compound & symmetry & functional & E_f [eV/atom] & experimental value \\
\hline
rock-salt rubidium bromide & Fm-3m & MACE-MPA-0 (machine-learned potential) & -1.89 & formation enthalpy -394.6 kJ/mol (cubic, 298 K) \\